Task: estimate the CCSD(T)//ωB97X-D3(BJ) result for the gas-phase ion-pair formation e⁻ + CH2(SiCl3)2 → SiCl3CHSiCl3⁺ (rearranged) + H⁻ + e⁻ (parent molecule: bis(trichlorosilyl)methane) (remark: not checked against measurements).
Answer: minimum energy thermochemically required for the reaction at 0 K 12.30 eV

Task: estimate the r2SCAN+rVV10 result for the etch step (*Si)GeI3 + HCl(g) → *SiH + GeI3Cl(g) (HCl breaking the last Ge-Si back bond) on Si(111), with one H on each top Si atom (1.15 nm² cell) (remark: this method missed its lab check on barriers; a lower path may exist).
Answer: barrier height measured from the adsorbed state 2.45 eV, energy of the transition state relative to the isolated reactants 2.21 eV, reverse reaction barrier with the products still adsorbed 2.38 eV and effective activation energy Ea,eff (largest uphill climb from any state to a later one, desorption included) 2.45 eV

Q: What does r2SCAN+rVV10//rev-vdW-DF2 give for the reaction RhCp(CO)2* → Rh(CO)2* + (Cp)* on Si-terminated MnP-type RhSi(011) (axes b < a < c) (remark: the same calculation in rev-vdW-DF2 missed its lab check; the saddle is mainly another motion than the bond's breaking)?
A: The activation energy from the adsorbed reactant is 0.35 eV and the transition-state energy relative to the gas-phase reactant is -1.87 eV.

Q: What does r2SCAN on r2SCAN+rVV10 geometries give for a C atom (bonded to 3 H and Ga; one of 2 alike) of intact adsorbed GaMe3 on bare NiSi(010), in the setting Pnma, whose b is the shortest axis (coverage 0.89 per nm²) (remark: the thin slab distorts; the surface is metastable, as it has a lower form; at best metastable, as a reacted form is lower)?
A: The atoms-in-molecules (AIM) charge on C in the ground state is -0.43 e, the Bader charge on C in the core-hole state, including the charge of the hole is -1.22 e, the number of electrons gained by the adsorbate on core-hole formation from Bader analysis, which overestimates the charge transfer is 0.46 and the peak-to-peak variation of the initial-state carbon 1s shift among like atoms is 0.17 eV.

Task: estimate the HSE06 (relaxed in HSE06) + transition-state theory with r2SCAN prefactors result for O vacancy in a-In2O3 (180-atom model no. 5) (remark: a learned potential made the glass; not checked against measurements).
Answer: base-10 logarithm of the defect diffusivity in cm²/s at 100 °C in the +2 charge state -16.9, base-10 logarithm of the defect diffusivity in cm²/s at 200 °C in the +2 charge state -13.7, base-10 logarithm of the defect diffusivity in cm²/s at 300 °C in the +2 charge state -11.6 and base-10 logarithm of the defect diffusivity in cm²/s at 400 °C in the +2 charge state -10.1

Task: estimate the rev-vdW-DF2 result for the N/Cu(100) penetration TS (θ_N = 1.7 atoms/nm², between the lowest energy minima in the depth ranges 0–2.15 Å and 2.15–4.3 Å).
Answer: frequency ν of the softer of the two N vibrations perpendicular to the diffusion path, host held fixed 365 cm⁻¹ and higher of the two N vibrational frequencies perpendicular to the path (host atoms fixed) 657 cm⁻¹

Task: estimate the RPBE on rescaled rev-vdW-DF2 geometries result for the Pd_Mo defect 5.0 Å beneath the Si-terminated surface of tetragonal MoSi2(112) (remark: the same calculation in rev-vdW-DF2 missed its lab check on pure metals).
Answer: E_sub (Pd replacing Mo, solid Pd and Mo as references) 1.69 eV

Task: estimate the HSE06 (partly with r2SCAN force constants) + T-matrix and Boltzmann transport result for a Ta-on-Hf substitution (Ta_Hf) in monoclinic HfO2 (space group P2_1/c) (charge state +1, free-carrier scattering neglected, defect concentration 1 × 10²⁰ cm⁻³) (remark: the same calculation in r2SCAN missed its lab check on dopants that give free carriers; the defect's scattering is probably a little low; the change in the bonds probably reaches beyond the atoms calculated; the host's anharmonic force constants fit less well than usual).
Answer: mean defect-induced phonon scattering rate at 1.5 THz 0.18 ns⁻¹, mean defect-induced phonon scattering rate at 2 THz 0.67 ns⁻¹, mean defect-induced phonon scattering rate at 3 THz 5.0 ns⁻¹, mean defect-induced phonon scattering rate at 4 THz 11 ns⁻¹, mean defect-induced phonon scattering rate at 6 THz 15 ns⁻¹ and mean defect-induced phonon scattering rate at 8 THz 31 ns⁻¹

Q: What does DFT-r2SCAN give for the symmetric Σ17 (223) tilt boundary about [1-10] in diamond-structured C (remark: from thin grains and few k-points, so it can be tenths of an eV off; a lower structure may exist)?
A: The E_HOMO − E_VBM,bulk is -0.27 eV and the lowest empty level relative to the bulk CBM is -0.22 eV.

Task: estimate the DFT-PBEsol result for a kink in the step along [001] on the (110) surface of Mo (space group Im-3m) (unreconstructed, from the vicinal (10 5 -1) surface with kinks 7.8 Å apart and terraces 6.6 Å wide, for the Mo atom with 9 neighbours within 3.25 Å).
Answer: displacement u⊥ from the bulk lattice site (normal to the vicinal plane, positive outwards) -0.15 Å, mean bond strain with respect to the bulk crystal -2.6 % and centre of the occupied d band (εd − EF) -2.26 eV

Q: What does DLPNO-CCSD(T)/CBS//B3LYP-D4 plus ωB97M-V/SMD solvation give for the aqueous cleavage of the Si-H bond of SiH(SiH3)2-H (a cluster model of silicon) by HO2⁻ (keeping its O-O bond) (with 3 extra explicit water molecules and 1 M etchant, via an associative route) (remark: this method missed its lab check; the change with temperature is unreliable)?
A: The log10 of the Eyring rate constant per bond (s⁻¹) at 80 °C and 1 M etchant is -0.5.

Task: estimate the ωB97X-D3(BJ) result for gaseous Pd(allyl)2⁻ (doublet, anion of: bis(allyl)palladium) (remark: the ion is at best metastable).
Answer: charge on the Pd atom from Hirshfeld population analysis (HPA) 0.44 e, Hirshfeld charge on each allyl ligand -0.72 e, unpaired spin population on palladium from Hirshfeld analysis 0.35, lowest Hirshfeld spin population on one allyl ligand 0.25 and highest Hirshfeld spin population on one allyl ligand 0.4

Task: estimate the ωB97M-V//PBE0-D3(BJ) result for the gas-phase reaction SnH2(C2H4) → SnH2 + C2H4 (remark: not checked against measurements).
Answer: bond dissociation enthalpy, ΔH_298 51.0 kJ mol⁻¹, reaction free energy at 298 K and 1 bar 11 kJ mol⁻¹, reaction free energy at 500 K and 1 bar -16 kJ mol⁻¹ and reaction free energy at 700 K and 1 bar -42 kJ mol⁻¹

Task: estimate the DFT-r2SCAN result for vacancy-mediated migration of Hf in AlNi (space group Pm-3m) (substitutional on the Al site, paired with V_Al).
Answer: Bader charge on Hf at the saddle point 1.52 e, transition-state hafnium magnetic moment 0.0 μ_B, defect relaxation volume in the saddle-point configuration 8.8 Å^3, minimum Hf-Ni distance at the transition state 2.51 Å and minimum Hf-Al distance at the transition state 2.87 Å

Task: estimate the transition-state theory on r2SCAN+rVV10 result for MoCl5 adsorbed on a full inhibitor layer of (tert-butyl)(dimethylamino)dimethylsilane (bound by SiMe2(tBu)(NMe2) + H* → SiC6H15* + C2H7N; 2.1 per nm²) on a-SiO2 (4.1 OH/nm²) (surface cell area 1.45 nm², p = 10 Pa) (remark: not checked against measurements; one patch of a glass that a learned potential made; the slab has a lower form; with estimated vibrations).
Answer: log10 θeq of the intact molecule at 400 °C, neglecting reactions -8.2

Task: estimate the r2SCAN+rVV10//rev-vdW-DF2 result for CH3CNCH(ads) → CH2CNCH(ads) + H(ads) on the Ir(111) surface (remark: the same calculation in rev-vdW-DF2 missed its lab check).
Answer: activation energy from the adsorbed reactant 0.54 eV

Task: estimate the r2SCAN ΔSCF on r2SCAN+rVV10 geometries result for a C atom (bonded to 3 H and Si; C-Si 1.86 Å; one of 2 alike) of intact adsorbed SiMe3(NEt2) on Ru(0001), with a quarter layer of O in hcp hollows (2×2) (coverage 0.99 per nm²) (remark: its lab check passed, but had no case like this; the hole is probably overscreened in this small cell).
Answer: binding energy Eb of the carbon 1s level with respect to the Fermi energy after calibration to one experimental line 284.23 eV

Task: estimate the RPBE//r2SCAN+rVV10 result for the reaction O-H* + HfCl4 → O-HfCl3* + HCl (first ligand exchange) on hydroxylated α-Al2O3(0001), with 5.1 terminal OH and 5.1 bridging OH per nm² (simulation cell of area 1.37 nm²) (remark: r2SCAN+rVV10 missed its lab check on barriers; a higher saddle may lie on the way; other bonds change too).
Answer: intrinsic activation energy (adsorbed state to transition state) 2.34 eV and maximum rise in energy from any state to a later one on the full reaction and desorption profile 2.34 eV

Q: What does PBE0-D3(BJ) give for the gas-phase reaction MoBr2 → MoBr + Br?
A: The length of the Mo-Br bond to the dissociating ligand before dissociation is 2.406 Å, the total WMBO to the leaving ligand is 0.97, the relaxed bond stiffness (inverse compliance) of the bond being cleaved is 206 N/m, the sum of Bader atomic charges over the leaving ligand in the reactant is -0.53 e and the unrelaxed electronic dissociation energy is 334 kJ mol⁻¹.

Q: What does harmonic transition-state theory on r2SCAN+rVV10//rev-vdW-DF2 give for HCO* → CO* + H* on the Al-terminated RuAl(100) surface (remark: the same calculation in rev-vdW-DF2 missed its lab check on barriers)?
A: The 200 °C forward rate constant, log10(k/s⁻¹) is 7.9, the 300 °C forward rate constant, log10(k/s⁻¹) is 9.0, the 400 °C forward rate constant, log10(k/s⁻¹) is 9.9 and the log₁₀(k_−1/s⁻¹), reverse step, per site with θ = 1 for each reacting adsorbate, T = 300 °C is 11.0.

Task: estimate the DFT-HSE06 result for a Si vacancy close to the Si(001)/SiO2 interface in model no. 3 (2.0 Å deep on the Si side of interface 2, 4 Si bonds at the site) (remark: one site in one model; one charge is only metastable; the defect moves or rebonds away from this site; includes a wider rearrangement of the stack; not converged with the cell's size; this method missed its lab check).
Answer: Et − Ev (0/-1), a-SiO2 5.66 eV, trap level (0/-1) below EC of a-SiO2 1.81 eV, (0/-2) charge transition level above the Si VBM 1.48 eV, depth of the (0/-2) transition level below the Si conduction band edge -0.35 eV, Et − Ev (0/-2), a-SiO2 5.63 eV and trap level (0/-2) below EC of a-SiO2 1.84 eV

Task: estimate the DFT-PBEsol result for Al2 cluster adsorbed on monolayer WSe2 (most stable configuration found, no reaction with the surface) (remark: the same calculation in r2SCAN+rVV10 missed its lab check).
Answer: energy gain per atom on clustering of isolated adatoms (positive if clustering is favourable) 0.29 eV, energy to remove one atom from the cluster as an isolated adatom 0.58 eV, formation energy per atom with respect to bulk metal 2.28 eV and average energy per atom needed to remove all atoms of the cluster from the surface to vacuum as free atoms 1.53 eV

Task: estimate the ωB97M-V//ωB97X-D3(BJ) result for the gas-phase dissociation SiH(NHMe)⁻ → Si(NHMe)⁻ + H (remark: not checked against measurements; a ground state's spin is unsure; more diffuse functions might bind the anion more; the ion is at best metastable).
Answer: dissociation energy (T = 0 K) 3.18 eV

Task: estimate the transition-state theory on optB88-vdW//r2SCAN+rVV10 result for (1,3-cyclohexadiene)(p-cymene)ruthenium adsorbed on (3 NH2 + 1 NH3) per 4 top Al atoms on AlN(0001) (supercell area of 1.00 nm²) (remark: not checked against measurements; crowded by its periodic images; the polar slab has an unscreened field).
Answer: kB T² d ln k_des/dT for molecular desorption at 250 °C 1.03 eV, log10[k_des,mol (s⁻¹)] at 150 °C 5.6, log10[k_des,mol (s⁻¹)] at 250 °C 8.0, log10[k_des,mol (s⁻¹)] at 350 °C 9.5 and log10[k_des,mol (s⁻¹)] at 450 °C 10.6